* CdHgOTe (space group P-4, No. 81), biaxially strained by +0.75% in the (001) plane: r2SCAN calculated band-gap energy 0.00 eV
* TiMoReS6 (space group P3m1, No. 156): rVV10 cell volume per atom 18.6 Å³/atom
* PdAgSn (space group P4/nmm): PBEsol cell volume per atom 18.2 Å³/atom
* AcCd2BiO6 (space group R3, No. 146), biaxially strained by -1.2% in the (0001) plane: MACE-MPA-0 (machine-learned potential) strain energy 2.709 meV per atom, average in-plane stress (tensile positive) -2.290 GPa